Computed values

r2SCAN predicts that zinc atom replacing nickel at the Σ3 [1-10](112) symmetric tilt grain boundary in NiAl of CsCl type (substitutional at a Ni site 2.4 Å from the GB plane, one solute per 0.80 nm²) (remark: not checked against measurements) has a segregation energy from a substitutional site in bulk NiAl (negative if bound) of 0.08 eV.